{"formula": "rutile TiO2", "sg": "P42/mnm", "case": "Ni on Ti's site, charge +1, spin 1/2, about C1 symmetry, nucleus: Ti with 6 O at 1.80 to 2.19 Å, 2.19 Å from the atom with the most spin", "xc": "PBEsol on HSE06 geometries", "remark": "hardly checked against measurements for such a metal; this charge is never the stable one; the ground state is unsure", "isotropic ⁴⁷Ti hyperfine coupling a [MHz]": 1.60, "axial ⁴⁷Ti hyperfine coupling b (A∥ = a + 2b) [MHz]": 0.10}
{"formula": "baddeleyite-type HfO2", "case": "titanium-zirconium pair (Ti_Hf–Zr_Hf), charge -1, spin 1/2, about C1 symmetry, nucleus: Ti with 7 O at 2.03 to 2.32 Å, part of the defect and with the most spin", "xc": "DD-PBE0 on HSE06 geometries", "remark": "transition-metal guests' couplings missed their lab check; much of the isotropic part may be the PAW potential's error; the orbital term is left out, and may be large", "isotropic ⁴⁷Ti hyperfine coupling a [MHz]": 42.4}
{"formula": "tetragonal SrTiO3", "sg": "I4/mcm", "case": "Rh on Ti's site, charge +1, spin 1, about C1 symmetry, nucleus: Ti with 6 O at 1.85 to 2.14 Å, 3.99 Å from the atom with the most spin, mean of 2 alike", "xc": "HSE06", "remark": "hardly checked against measurements for such a metal; some of the distortion may be the host's own", "isotropic ⁴⁷Ti hyperfine coupling a [MHz]": 0.55, "axial ⁴⁷Ti hyperfine coupling b (A∥ = a + 2b) [MHz]": -0.02}
{"formula": "w-AlN", "case": "lithium-titanium pair (Li_Al–Ti_Al), charge +1, spin 1, about C1 symmetry, nucleus: Ti with 4 N at 1.84 to 1.94 Å, part of the defect, 5.0 Å from the atom with the most spin", "xc": "HSE06", "remark": "transition-metal guests' couplings missed their lab check; the ground state is unsure", "isotropic ⁴⁷Ti hyperfine coupling a [MHz]": -0.26, "axial ⁴⁷Ti hyperfine coupling b (A∥ = a + 2b) [MHz]": 0.05}